We ran WC on orthorhombic CsKAgBiI₅Br [Imm2] (remark: doubtful: it includes the strain energy of another functional's geometry) and found that its E_mix (ref. CsKAgBiBr₆ and CsKAgBiI₆, both F4̄3m) is 3.362 meV atom⁻¹.